First-principles data

When γ-MoNi$_{3}$ is calculated with HSE06, the calculated band gap is 0.00 eV.
We ran DD-r²SCANH on F$_{30}$O$_{6}$Te$_{7}$ (No. 148) and found that its calculated band gap is 7.64 eV.